- NaAgBi2S4 [C2/m]: PBEsol, Reuss's bound at 300 K Reuss bulk modulus at 300 K by PBEsol 49.8 GPa
- Ti6BeTe2 [P-62m]: r2SCAN formation energy -0.46 eV/atom
- As1 Ni1 Pd1 [#189]: r2SCAN magnetic moment 0.00 μB/atom
- Co1 Li1 O4 Ti1 [#74]: HSE06 calculated least direct gap 3.81 eV
- B4 Ir2 Nd1 Ru2 [#110]: r2SCAN+rVV10 spin polarisation of the current, negative for the minority spin 0.0 %, root-mean-square Fermi velocity 2.43 10⁵ m/s, lowest plasma frequency of any direction 1.68 eV, resistivity times mean free path 23.4 10⁻¹⁶ Ω m², resistivity times mean free path, along the best axis 18.3 10⁻¹⁶ Ω m², resistivity times mean free path, along the worst axis 52.7 10⁻¹⁶ Ω m²
- Ge1 Na3 Ni1 Sr1 [#129]: r2SCAN share of sunlight that a flat surface absorbs 25 %, plasmonic quality −ε1/ε2 at 633 nm 2.16, reflectance at 633 nm 76 %, transmittance of daylight through a film 10 nm thick 67 %, contrast of the reflectance between polarisations at 633 nm 14 points, mean ε2 of the transitions between bands from 800 to 2500 nm 26.0
- NiSi3P4 [P-43m]: r2SCAN electronic permittivity 16.87
- I4 In1 La1 [#12]: perturbation theory (r2SCAN) electronic permittivity, as AMSET was given it 4.5